Simulation summary

Q: What does r2SCAN give for BaPb2O3 in No. 15?
A: The mean bond length at the Pb site for 3-fold coordination is 2.216 Å.

Task: estimate the MACE-MPA-0 (machine-learned potential) result for Zr4NiGa in I422.
Answer: formation energy per atom -0.37 eV per atom

Task: estimate the PET-MAD-S 1.6 (machine-learned potential) result for Li6Ag2B in Fm-3m.
Answer: lowest optical phonon frequency at Γ (imaginary shown as negative) 38.20 cm⁻¹

Q: What does LDA give for Sr2CdIn3 in No. 8?
A: The average DOS within approximately ±0.2 eV of the Fermi level is 0.396 states/eV per atom.